Formula, Space group, System, measured, Method, Remark, Result
Ni11Ge3Se2, "I4/mmm, no. 139", -, -, r²SCAN+rVV10, the magnetic order is undecided, magnetic moment per atom 0.00 Bohr magnetons per atom
spinel Si3N4, -, -, "Si3N4 (amorphous): electron mass = 0.5 m_e (film, approximate value)", "a calculation of effective masses (r²SCAN on HSE06's structure, without spin-orbit coupling)", -, "m*_DOS,e 0.83 m0; hole density-of-states effective mass 7.16 m0; mean hole effective mass mh* 0.89 m0; closest approach in energy of the next band to the lowest conduction band in the vicinity of the CBM 0.00 eV; effective electron mass mn* in the direction of lowest mass 0.40 m0; maximum directional electron effective mass 0.40 m0"
intermetallic Ni2Zn3, "I4/mmm, no. 139", -, -, DFT-r2SCAN, -, volumetric mass density 8.60 g/cm3; signed distance to the hull of all other phases (positive above) 32 meV/atom; E_coh 2.95 eV per atom; Fermi-level density of states 0.32 per eV per atom
ordered Mg0.75Zn0.25Te (3 3 1) surface, "P-43m, no. 215", -, -, DFT-r2SCAN, -, surface energy per unit area 0.45 J/m²
Mg4TlTe30O65, "P1, no. 1", -, -, DFT-HSE06, -, calculated band-gap energy (incl. SOC) 2.41 eV
In3AuAs2Te2, "P-4m2, no. 115", -, -, DFT-r2SCAN, -, B0 52 GPa
GaCd4MgLi7Ge3O16, "P1, no. 1", -, -, DFT-r2SCAN, -, shear modulus μ 37 GPa; Young modulus 97 GPa
TlMg3Zn8Te12 (thallium magnesium zinc telluride), "P1, no. 1", -, -, HSEsol, -, V/N 30.1 A^3/atom
HfMgGdRb3O6 (0 0 1) surface, "C2, no. 5", -, -, DFT-r2SCAN, may be polar, surface energy per unit area 2.01 J/m²
Pb2Lu17Ta5O42 (lead lutetium tantalum oxide), "C2, no. 5", -, -, HSEsol, -, calculated energy gap 2.98 eV
HfPd, Pm-3m, (111) surface, -, DFT-r2SCAN, -, surface energy per unit area 1.76 J/m²
W7Ca8TeO32 (1 0 1) surface, "P-4, no. 81", -, -, DFT-r2SCAN, -, surface energy per unit area 0.68 J/m²
Ti11Si5 (titanium silicide), "I422, no. 97", neutral Ti monovacancy (VTi), -, DFT-r2SCAN, -, M_tot(with vacancy) − M_tot(pristine) 0.00 Bohr magnetons
Sr3MnFeO6 (strontium manganese iron oxide), "Cmcm, no. 63", O self-interstitial (O_i), -, r²SCAN+U, -, binding energy for single-O insertion 2.12 eV; V(host + one O atom) − V(host) 0.6 Å³; change in total magnetic moment of the cell on adding one O atom 0.00 Bohr magnetons
Pt2Sc2O7 (platinum scandium oxide), "C2/c, no. 15", -, -, DFT-r2SCAN, -, magnetic moment per atom 0.00 Bohr magnetons per atom
ThNi2Bi2Y2O4 (0 0 1) surface, "I4/mmm, no. 139", -, -, PET-MAD, -, ΔE_ads of undissociated CO2 (relaxed and computed with an ML potential) -0.24 eV